Compound  Space group  Functional  Remark  Result  measured
Pt(100)/Y₂BiO₂(001), lattice match 2  -  r2SCAN+rVV10  -  work of separation 4.31 J/m²; shortest distance across 3.08 Å; contact potential 1.77 eV  -
eulytite-type Bi₄Ge₃O₁₂  -  HSE06  -  calculated band gap 4.96 eV  band gap = 4.1 eV (eulytite, 298 K, approximate)
P63/m Nb3Te4(10-10) on R-3c PrAlO3(10-14)  -  r2SCAN+rVV10  -  shortest distance across 1.99 Å; interface dipole 0.296 eV  -
P63/mmc RhTe(10-10) on Pnnm PtO2(100)  -  r2SCAN+rVV10  this method failed a lab check: work of separation  work of separation 1.61 J/m²  -
LuMg(110)/Ca₂Ga₂O₅(010)  -  r2SCAN+rVV10  -  shortest distance across 2.04 Å; interface dipole 0.351 eV  -
Cu₃Hf/a-SiO₂ interface  -  r2SCAN  a learned potential made the glass  effective work function 3.93 eV; work function of the parted electrode 4.00 eV; unrelaxed work of separation 0.928 J/m²  -
WS₂/GeSe heterobilayer  -  r2SCAN+rVV10 with HSE06 band edges  -  electron barrier from the lower sheet into the upper -0.599 eV  -
ScOBr/InSe heterobilayer  -  r2SCAN+rVV10  -  binding energy 9.82 meV/Å²; spacing 3.48 Å; interface dipole -0.0428 eV  -
rhombohedral SnTa₈  R3̄  r2SCAN  -  net moment 0.00 μB/atom  -
RbPrSe₂(0001)/BiI₃(0001)  -  r2SCAN+rVV10  -  work of separation 0.201 J/m²; shortest distance across 3.75 Å; interface dipole -1.75 eV  -
TaTc/a-ZrO₂ interface  -  r2SCAN  a learned potential made the glass; this method failed a lab check: effective work function on HfO₂  effective work function 4.01 eV  -
Im-3m Li(110) on Fdd2 Y3Ge5(010), fit 2  -  r2SCAN+rVV10  -  work of separation 1.53 J/m²; shortest distance across 2.50 Å; contact potential -0.556 eV  -